First-principles data

[LAK on r2SCAN geometries] amorphous multicomponent oxide with In, Ga and Zn cations in a mole ratio of 4:2:3, Ga atom (bonded to 4 O; 3.98 Å from the defect) at an O vacancy with one H 3.7 Å away (charge -1; as H on metal; the missing O was bonded to 1 In, 1 Ga and 2 Zn; the metals nearest to the vacant site are Zn at 1.6 Å, In at 2.0 Å, In at 2.2 Å, Zn at 2.3 Å and Ga at 3.0 Å) (remark: such values missed their lab check; a learned potential made the glass; it may ionize in a larger cell; metals trap two of the electrons, and in HSE06 such forms are almost never as stable as charge +1): gallium-71 quadrupolar coupling C_Q = -14.1 MHz